A nanosheet of ZrTeHI (R3m, rhombohedral) (1 layer) was studied in r2SCAN+D3(BJ), where its calculated smallest direct gap equals 2.000 eV.

LaAuO (P4/nmm, tetragonal) was studied in PBEsol, where its volume equals 20 Å³/atom.

Fe substituting for Nb in NbSi4C5 (P3m1) (1 in 7) was studied in HSE06, where its substitution energy equals -0.5 eV.

A sheet of Ca2MnBr6 was studied in HISS, where its ionization potential equals 8.2 eV.

Within r2SCAN, Ta replacing Sc (13-fold site) in Sc5P4O (I4, tetragonal) (20% Ta) is found to have a lattice constant a of 8.070 Å, a lattice constant c of 5.315 Å, a mean distance from the doped site to its nearest neighbour of 1.924 Å and a change in volume per atom of -1.444 %.

Within rMS-RPBEl, the (010) surface of Pt5Ni (Cmmm, orthorhombic) (17.4 Å film) is found to have a density of states within about 0.2 eV of the Fermi level of 1.311 states/eV per atom, a spin polarisation near the Fermi level of -23.88 % and a largest spin moment on one atom of 1.042 μB.

Within PBEsol, Na2ScSbS4 (P2/m, monoclinic) is found to have a mean distance from Na to its 6 nearest neighbours of 2.880 Å.

Within PBEsol, the (10-10) surface of Sc2Zn3Al (P63/mmc) (9.1 Å film) is found to have a density of states within about 0.2 eV of the Fermi level of 1.002 states/eV per atom.

The (001) surface of MnAu2Sn6 (Immm, orthorhombic) (21.4 Å film) was studied in HSE06, where its density of states within about 0.2 eV of the Fermi level equals 0.366 states/eV per atom, its spin polarisation near the Fermi level equals -0.44 % and its largest spin moment on one atom equals 3.956 μB.

Within r2SCAN, SiGe7 (Cm) is found to have a density of 4.969 g/cm³, a mean distance to the nearest neighbour of 2.427 Å, a lattice constant a of 14.82 Å, a lattice constant b of 3.971 Å, a lattice constant c of 6.878 Å and a β of the conventional cell of 117.6 °.

Within SevenNet-0 (machine-learned potential), BaPb5HfO8 (Immm, orthorhombic) (remark: doubtful: the cell and its end members may not have kept one structure) is found to have an energy of mixing from Ba6HfO8 and Pb6HfO8 in the Fm-3m structure of -2.768 meV/atom.

Within r2SCAN, the (11-20) surface of NiAuSnSb (P3m1) (4.1 Å film) is found to have a density of states within about 0.2 eV of the Fermi level of 0.545 states/eV per atom.

Within HSE06, Ru6Pt (C2/m) (remark: doubtful: it includes the strain energy of another functional's geometry) is found to have a formation energy of 0.1 eV/atom.

Within PBEsol, the (110) surface of Ti3Ru2Pt (P4/mmm, tetragonal) (6.6 Å film) is found to have a surface energy of 2.2 J/m2.

The (110) surface of Hf4TiN5 (I4/m, tetragonal) (10.0 Å film) was studied in PBEsol, where its density of states within about 0.2 eV of the Fermi level equals 0.411 states/eV per atom.

Within GAM, Mn replacing Mo (site 2 of 3) in TiNbMo6 (P4/mmm, tetragonal) (1 in 24) is found to have a substitution energy of 1.2 eV.

The (100) surface of FeSO4 (Pmn21, orthorhombic) (8.9 Å film) was studied in r2SCAN (remark: not the ground state), where its magnetic moment equals 0.7 μB/atom.

KNCO (R3m) was studied in r2SCAN, where its volume equals 20 Å³/atom.

The (10-10) surface of hR24-WB3 (R-3m, rhombohedral) (7.5 Å film) was studied in r2SCAN, where its mean distance to the nearest neighbour equals 1.816 Å, its distance between the film's outermost nuclei equals 6.101 Å and its shortest distance between two atoms equals 1.593 Å.

Within PBEsol, neutral interstitial Mo in K2MoO3S (C2/m, monoclinic) (28-atom cell) is found to have a net spin moment of the cell of 2 μB.

Ti replacing In in phi-AgIn2 (1 in 16) was studied in PBEsol (remark: doubtful), where its substitution energy equals 0.7 eV.

Within PBEsol, Hf replacing W (site 2 of 7) in W13Cr3 (Amm2, orthorhombic) (1 in 26) is found to have a density of states within about 0.4 eV of the Fermi level of 0.554 states/eV per atom.

Within PBEsol, the (110) surface of NiCuAl (I4mm, tetragonal) (8.2 Å film) is found to have a surface energy of 1.6 J/m2.

Within HSE06, the (100) surface of SrMgSi (Pnma, orthorhombic) (15.5 Å film) is found to have an ionization potential of 4.4 eV.

Bi replacing Ge (next to 2 Ge, 5 Hf and 4 Mo) in Hf5Mo5Ge6 (P321, trigonal) (1 in 12) was studied in HSE06 (remark: doubtful: the average over energy may be far from the value at the Fermi level itself, and can even change the other way), where its density of states within about 0.4 eV of the Fermi level equals 0.487 states/eV per atom.

A neutral missing Rb atom (16-fold site) in Rb2NiAs2 (Cmcm, orthorhombic) (30-atom cell) was studied in PBEsol, where its net spin moment of the cell equals 1 μB and its largest spin moment on one atom equals 0.216 μB.

ZrNbN (P4/nmm) was studied in PBEsol, where its calculated band gap equals 0.0 eV.

As replacing Te (site 1 of 4) in HfTiSe2Te2 (P3m1, trigonal) (1 in 12) was studied in r2SCAN+D3(BJ), where its density of states within about 0.4 eV of the Fermi level equals 0.319 states/eV per atom.

The (010) surface of Na2Cu2CrTe4 (C2/m, monoclinic) (4.0 Å film) was studied in LDA, where its work function equals 5.0 eV.

A (110) thin film of CaHg (about 10 Å thick, with Mg for the outermost Hg) was studied in LDA, where its work function equals 3.4 eV.

Within PBEsol, Se replacing Cl in CsAgBr2Cl (I4/mmm, tetragonal) (1 in 6) (remark: doubtful: the moment doesn't fit the electron count, so bands are partly filled on this k-mesh) is found to have a net spin moment of the cell of 0.758 μB and a largest spin moment on one atom of 0.233 μB.

CrRu2Be (Fm-3m, cubic) was studied in LDA, where its calculated band gap equals 0.0 eV.